Calculated properties

Within PBEsol (partly with r2SCAN force constants) + T-matrix and Boltzmann transport, Cd on the Si site (Cd_Si) in 3C-SiC (defect charge -2, concentration 1e20 cm⁻³, carrier-phonon scattering not included) (remark: the same calculation in r2SCAN missed its lab check on dopants that give free carriers; the defect's scattering is probably a little low; from a small supercell, whose images affect the defect strongly) is found to have an average inverse relaxation time for phonon-defect scattering at 2 THz (force-constant change ΔK only) of 0.068 ns⁻¹, an average inverse relaxation time for phonon-defect scattering at 3 THz (force-constant change ΔK only) of 0.36 ns⁻¹, an average inverse relaxation time for phonon-defect scattering at 4 THz (force-constant change ΔK only) of 1.6 ns⁻¹, an average inverse relaxation time for phonon-defect scattering at 6 THz (force-constant change ΔK only) of 35 ns⁻¹, an average inverse relaxation time for phonon-defect scattering at 8 THz (force-constant change ΔK only) of 130 ns⁻¹ and an average inverse relaxation time for phonon-defect scattering at 12 THz (force-constant change ΔK only) of 75 ns⁻¹.
An interstitial Ta atom (Taᵢ) in t-ZrO₂ (at the chemical-potential limit giving the lowest formation energy, Δμ(Ta) = 0 eV (elemental reference)) was studied in r2SCAN with HSE06 band edges (remark: a lower state may be missing; an unsure finite-size correction; not checked against measurements), where its charge-state +4 formation energy (EF at the VB maximum) equals -10.79 eV.
An O atom (bonded to 3 Ga; 2.52 Å from the defect) at an O vacancy (charge 0; the missing O was bonded to 4 Ga; nearest metals Ga at 1.3 Å, Ga at 1.6 Å, Ga at 2.3 Å, Ga at 2.3 Å and Ga at 3.4 Å) in amorphous In-Ga oxide (In:Ga = 1:5) was studied in LAK on r2SCAN geometries (remark: such values missed their lab check; a learned potential made the glass), where its ¹⁷O quadrupolar coupling constant C_Q equals 5.69 MHz.
scission of surface-bound Al(CH₃)₂Br into surface-bound Al(CH₃)Br and CH₃ on Mo(321) was studied in rev-vdW-DF2 (remark: this method puts whole depositions too far uphill), where its ΔE_rxn (species adsorbed separately) equals -0.49 eV.
A Ga atom (bonded to 4 O; 3.55 Å from the defect) at an O vacancy holding one H (charge +1; as H on metal; the missing O was bonded to 2 In, 1 Ga and 1 Zn; nearest metals Ga at 1.7 Å, In at 2.4 Å, Zn at 2.6 Å, In at 2.8 Å and Zn at 3.2 Å) in amorphous InGaZnO4 was studied in r2SCAN (remark: not checked against measurements; a learned potential made the glass; without the cell's charged background, about 0.2 eV higher per unit of positive charge; with the core hole its sign may differ), where its Ga 1s XPS binding energy shift (initial-state approximation) referenced to the mean of all Ga sites in the defect-free film equals -0.12 eV and its initial-state chemical shift of the Ga 1s XPS binding energy from the same atom's defect-free value equals -0.06 eV.
the W/W via interface, bcc (110) on both sides, with 15.8 O atoms/nm² at the interface (bottom-up layer sequence, 0° between close-packed rows) was studied in r2SCAN (remark: an idealized interface), where its mean net atomic charge of interlayer O (Bader analysis) equals -1.20 e and its minimum O-W distance equals 1.99 Å.
Al(C₂H₅)F₂ adsorbate on Al-terminated γ-TiAl (110) was studied in detailed balance with unit sticking on rev-vdW-DF2 (remark: this method missed its lab check on binding energies), where its log10 of the rate constant for desorption in s⁻¹ at 200 °C equals -2.4, its log10 of the rate constant for desorption in s⁻¹ at 300 °C equals 1.1 and its log10 of the rate constant for desorption in s⁻¹ at 400 °C equals 3.6.
Within r2SCAN, decohesion at a (111) layer of tantalum atoms substituting for copper in cubic Cu (space group Fm-3m) (Γ_Ta = 4.52 nm⁻² (1 per 4 primitive 2D cells), cell charge q = 0, cleaved between atomic planes spaced by 2.06 Å) is found to have an unrelaxed separation energy at an opening displacement of 0.25 Å of 0.288 J/m², an unrelaxed separation energy at an opening displacement of 0.45 Å of 0.719 J/m², an unrelaxed separation energy at an opening displacement of 0.49 Å of 0.810 J/m², an unrelaxed separation energy at an opening displacement of 0.65 Å of 1.172 J/m², an unrelaxed separation energy at an opening displacement of 0.9 Å of 1.681 J/m² and an unrelaxed separation energy at an opening displacement of 1.4 Å of 2.412 J/m².
The band of the rock of CH3 bonded to Si (the 2nd highest in wavenumber of 4 such; one mode per cell) at the reacting site after the step O-H* + SiMe3Cl → O-SiMe2Cl* + CH4 on α-cristobalite SiO₂(101) with a single-silanol density of 4.9 nm⁻² (slab model with a cell area of 1.6 nm²) was studied in PBEsol (remark: not checked against measurements; the product may have lower forms; rough, from few k-points), where its per-cell infrared absorption intensity summed over x and y in the surface plane equals 160 km/mol.
α-PdBi₂ (structure optimized with r2SCAN, axes chosen so that a > c > b) was studied in r2SCAN with spin–orbit coupling + Boltzmann transport with a constant relaxation time (remark: the same calculation in r2SCAN missed its lab check on Hall coefficients for a constant mean free path), where its orientation-averaged normal Hall coefficient at 295 K (low field, negative for n-type conduction) equals 0.178 ×10⁻¹⁰ m³/C.
Within PBE0-D3(BJ)//ωB97X-D3(BJ), the reactant complex of the gas-phase reaction MoO2Br2 + Si(OH)2(OSiH3)2 → MoO2(OSi(OH)(OSiH3)2)Br + HBr (singlet; second reactant: a molecular model of a geminal silanol; surface modeled: silica) (remark: not checked against measurements) is found to have an enthalpy at 298 K with respect to the infinitely separated reactants of -41.7 kJ/mol.
Within PBE0-D3(BJ), the gas-phase reaction Si(CH3)3(N(C(CH3)(NCH(CH3)2))(CH(CH3)2)) → Si(CH3)3(N(C(CH3)(N))(CH(CH3)2)) + CH3CHCH3 (remark: not checked against measurements) is found to have a reaction enthalpy ΔrH at T = 298 K of 302.6 kJ/mol and a reaction entropy at 298 K and 1 bar of 214 J/(mol K).
Within PBEsol (partly with r2SCAN force constants) + T-matrix and Boltzmann transport, Cl on P's site in zinc-blende BP (space group F-43m) (charge +2, no free-carrier scattering) (remark: the same calculation in r2SCAN missed its lab check on dopants that give free carriers; from a small supercell, whose images affect the defect strongly) is found to have a κ_lat(300 K) at a defect concentration of 1×10¹⁷ cm⁻³ of 492 W m⁻¹ K⁻¹, a lattice thermal conductivity κL (300 K, 1e18 defects/cm³) of 465 W m⁻¹ K⁻¹, a κL at 300 K with 1 × 10¹⁹ defects/cm³ of 355 W m⁻¹ K⁻¹, a lattice thermal conductivity at 300 K for a defect concentration of 1 × 10²⁰ cm⁻³ of 178 W m⁻¹ K⁻¹ and a lattice part of the thermal conductivity at 300 K with 1 × 10²¹ defects per cm³ of 65.5 W m⁻¹ K⁻¹.
the reaction SnHI₃(g) + e⁻ → SnHI₂⁻(g) + I(g) was studied in ωB97M-V//ωB97X-D3(BJ) (remark: not checked against measurements), where its 0 K thermochemical limit for the reaction equals -0.95 eV.
Within r2SCAN+rVV10, the reaction NH2(surface) + 1/2 F2(g) → F(surface) + 1/2 N2(g) + H2(g) on GaN(0001), with NH2 on three in four of the top Ga atoms and NH3 on the rest, after replacing 2.9 NH2 per nm² by F (1.05 nm² cell) (remark: not checked against measurements; the polar slab has an unscreened field) is found to have a mean reaction energy between zero coverage and this coverage of -2.96 eV.
Within r2SCAN+rVV10//rev-vdW-DF2, an adlayer of iPr-amd on Ni/Si-terminated NiSi(010) (axes b < a < c) (1.73 nm² cell, iPr-amd: N,N'-diisopropylacetamidinate) (remark: not checked against measurements) is found to have an integral formation energy per adsorbate at 0.6 nm⁻² coverage, vs. CH₄(g), NH₃(g) and H₂(g) of 5.04 eV, an integral formation energy per adsorbate at 1.2 nm⁻² coverage, vs. CH₄(g), NH₃(g) and H₂(g) of 5.16 eV and an integral formation energy per adsorbate at 1.7 nm⁻² coverage, vs. CH₄(g), NH₃(g) and H₂(g) of 5.52 eV.